Y$_{3}$Au$_{2}$Zn, film, in (110) orientation,, about 13 Å thick, with Ag for the outermost Au by optPBE-vdW → theoretical energy band gap 0.0 eV
Ag3Pd2Sn (C2) by AM05 → theoretical energy band gap 0.0 eV
Cd6Se5Te (P31m), (10-10) surface, 19.6 Å film by HSE06 → theoretical energy band gap 1.9 eV
AsP$_{5}$ (Cm), 2D sheet, 1 layer by HSE06+D3 → theoretical energy band gap 1.6 eV
ordered In$_{0.25}$Al$_{0.75}$As$_{0.25}$P$_{0.75}$ (Pmm2) by LDA → theoretical energy band gap 1.3 eV
BaCu$_{2}$P$_{4}$ (Fddd), (010) surface plane, 12.6 Å film by PBEsol → theoretical energy band gap 0.0 eV
NaLiCaMgBr6 (R3) by sX-LDA → theoretical energy band gap 4.9 eV
Ga$_{3}$N$_{2}$P (P31m) by HSE06 → theoretical energy band gap 1.2 eV
Cs2PdS2 (Cmc21), (100) surface, 3.7 Å film by HSE06 → theoretical energy band gap 1.7 eV
Zr$_{3}$Rh$_{2}$AuAl$_{3}$ (P$\bar{6}$2m), (10$\bar{1}$0) surface plane, 12.5 Å film by MS-B86bl → theoretical energy band gap 0.0 eV
Zr$_{2}$Nb$_{3}$Fe (R$\bar{3}$m) by HSE06 → theoretical energy band gap 0.0 eV
SrNiGe$_{2}$ (R$\bar{3}$m), (11$\bar{2}$0) surface plane, 4.0 Å film by HSE06 → theoretical energy band gap 0.0 eV
LaHf$_{2}$Ir$_{2}$ (I4/mmm) by HSE06 → theoretical energy band gap 0.0 eV
ordered Sr$_{0.8}$Ca$_{0.2}$O (I4/m) by HSE06 → theoretical energy band gap 4.9 eV
Ca$_{5}$ZnO$_{6}$ (C2/m), (010) surface plane, 14.9 Å film by HISS → theoretical energy band gap 3.6 eV
Fe$_{4}$Pd$_{5}$ (I4/mmm) by HISS → theoretical energy band gap 0.0 eV